Computed values

Au6ZnGa [Fmmm, no. 69] | vdW-DF3-opt2 | density of states within about 0.4 eV of the Fermi energy 0.284 states/eV per atom
W5MoN6 [P3m1, no. 156], under biaxial strain of +2% in the (0001) plane, other dimensions fixed | BEEF-vdW | density of states within about 0.4 eV of the Fermi energy 0.740 states/eV per atom | energy relative to the unstrained structure 15.88 meV atom⁻¹ | half-trace of the in-plane stress tensor (compression negative) 10.32 GPa
BaSrAg2BiSb [Imm2, no. 44] | PBEsol | density of states within about 0.4 eV of the Fermi energy 0.133 states/eV per atom
CsCl-type cobalt monosilicide, spin-paired calculation | WC | density of states within about 0.4 eV of the Fermi energy 0.909 states/eV per atom
Ni6CoSi7 [P4/mmm, no. 123] | vdW-DF2 | density of states within about 0.4 eV of the Fermi energy 0.370 states/eV per atom
Nb4MnRu [Amm2, no. 38] | r²SCAN-L | density of states within about 0.4 eV of the Fermi energy 0.702 states/eV per atom
HfTi2Zn2Al2 [C2/m, no. 12] | HSE06 | density of states within about 0.4 eV of the Fermi energy 0.545 states/eV per atom
Re3Pd5 [P2/m, no. 10], lattice parameters set to Mn3Pd5 values | HSE06 | density of states within about 0.4 eV of the Fermi energy 0.907 states/eV per atom
VI5 [P-1, no. 2], at 6 gigapascals | rev-vdW-DF2 | density of states within about 0.4 eV of the Fermi energy 0.707 states/eV per atom | spin polarisation near the Fermi level 40.19 % | largest local spin magnetic moment μ_spin 0.763 Bohr magnetons
zirconium dodecaboride [Fm-3m, no. 225], (111) plane strained biaxially by -1.2% | PBEsol | density of states within about 0.4 eV of the Fermi energy 0.099 states/eV per atom | energy relative to the unstrained structure 4.543 meV atom⁻¹ | half-trace of the in-plane stress tensor (compression negative) -8.085 GPa
Ti3MoCo2Si2Ge [Imm2] | r²SCAN | density of states within about 0.4 eV of the Fermi energy 0.538 states/eV per atom | ΔE vs. Pm order 2.031 meV atom⁻¹
TaIr3O8 [R-3] | AM05 | density of states within about 0.4 eV of the Fermi energy 0.407 states/eV per atom
Ta2TiSiC4 [P3m1, no. 156], ordered P3m1 structure with 30% unlike-atom pairs | r²SCAN | density of states within about 0.4 eV of the Fermi energy 0.333 states/eV per atom | energy difference ΔE with respect to the P3m1 arrangement having 40% dissimilar-atom pairs -10.51 meV atom⁻¹
pyrochlore Lu2V2O7 [Fd-3m], at 8 GPa | r²SCAN (remark: doubtful: the average over energy may be far from the value at the Fermi level itself, and can even change the other way) | density of states within about 0.4 eV of the Fermi energy 0.225 states/eV per atom
Cd2SnGeAs4 [Ama2] | rMS-RPBEl | density of states within about 0.4 eV of the Fermi energy 0.196 states/eV per atom
TaWMo2Se8 [P-6m2, no. 187], (0001) plane strained biaxially by +3% | r²SCAN+rVV10 | density of states within about 0.4 eV of the Fermi energy 0.199 states/eV per atom | energy relative to the unstrained structure 24.89 meV atom⁻¹ | half-trace of the in-plane stress tensor (compression negative) 6.144 GPa
FeNi7B4 [Cmm2, no. 35], +4.5% [001]/[010] shear strain | PBEsol | density of states within about 0.4 eV of the Fermi energy 0.703 states/eV per atom | spin polarisation near the Fermi level -10.79 % | largest local spin magnetic moment μ_spin 1.618 Bohr magnetons | energy relative to the unstrained structure 5.785 meV atom⁻¹ | τ_shear 4.813 GPa
CrAu5 [C2/m, no. 12], +2% strain along [001], no Poisson relaxation | BEEF-vdW | density of states within about 0.4 eV of the Fermi energy 0.391 states/eV per atom | largest local spin magnetic moment μ_spin 3.721 Bohr magnetons
Nb3WFe2 [P4/mmm, no. 123], AFM, alternating (100) planes | SCAN | density of states within about 0.4 eV of the Fermi energy 0.833 states/eV per atom | largest local spin magnetic moment μ_spin 1.605 Bohr magnetons
Ca4TiRuO8 [Cmmm, no. 65] | r²SCAN-L | density of states within about 0.4 eV of the Fermi energy 0.225 states/eV per atom | spin polarisation near the Fermi level -96.12 % | largest local spin magnetic moment μ_spin 1.365 Bohr magnetons
Cr3WTi2C6 [C2/m, no. 12] | BEEF-vdW | density of states within about 0.4 eV of the Fermi energy 0.579 states/eV per atom | spin polarisation near the Fermi level 40.45 % | largest local spin magnetic moment μ_spin 1.766 Bohr magnetons
WTiSi2C4 [P3m1, no. 156], ordered P3m1 structure with 10% unlike-atom pairs | LDA | density of states within about 0.4 eV of the Fermi energy 0.308 states/eV per atom
In6N3PAs2 [P3m1, no. 156], ordered P3m1 structure with 0% unlike-atom pairs | PBEsol | density of states within about 0.4 eV of the Fermi energy 0.112 states/eV per atom | energy difference ΔE with respect to the P3m1 arrangement having 33% dissimilar-atom pairs -22.14 meV atom⁻¹
Ba2FeCu3Ga10 [Cm, no. 8], at 7.5 gigapascals | r²SCAN | density of states within about 0.4 eV of the Fermi energy 0.336 states/eV per atom
HfTa2W8 [C2/m, no. 12], +1.5% uniaxial deformation along [001] | r²SCAN+rVV10+SOC | density of states within about 0.4 eV of the Fermi energy 0.496 states/eV per atom
BaMgCdGa2 [F222, no. 22], lattice parameters set to BaMgZnGa2 values | r²SCAN | density of states within about 0.4 eV of the Fermi energy 0.411 states/eV per atom
Ti3VO8 [C222], -0.75% biaxial strain in the (100) plane | r²SCAN (remark: doubtful: the cells may be in different spin or electronic states, so their differences needn't come from the stated change) | density of states within about 0.4 eV of the Fermi energy 0.230 states/eV per atom | spin polarisation near the Fermi level 98.82 % | largest local spin magnetic moment μ_spin 0.951 Bohr magnetons | energy relative to the unstrained structure 7.179 meV atom⁻¹
NbMo3Se7Te [P3m1, no. 156], (0001) plane strained biaxially by -1% | LDA | density of states within about 0.4 eV of the Fermi energy 0.280 states/eV per atom
Nb2WMoSe8 [Pmm2, no. 25], +2.25% uniaxial deformation along [100] | rev-vdW-DF2 | density of states within about 0.4 eV of the Fermi energy 0.432 states/eV per atom | energy relative to the unstrained structure 4.098 meV atom⁻¹ | uniaxial stress (tension positive) 2.913 GPa
TiNb11 [Cmmm, no. 65], -3% strain along [100], no Poisson relaxation | r²SCAN+SOC | density of states within about 0.4 eV of the Fermi energy 1.362 states/eV per atom
Hf3SnSe7Te [P3m1, no. 156], (0001) plane strained biaxially by +2.4% | LAK (remark: doubtful: the average over energy may be far from the value at the Fermi level itself, and can even change the other way) | density of states within about 0.4 eV of the Fermi energy 0.107 states/eV per atom
MnFe3B4 [C2/c, no. 15] | r²SCAN | density of states within about 0.4 eV of the Fermi energy 0.445 states/eV per atom | spin polarisation near the Fermi level -33.99 % | largest local spin magnetic moment μ_spin 2.334 Bohr magnetons | ΔE vs. Pmm2 order 4.781 meV atom⁻¹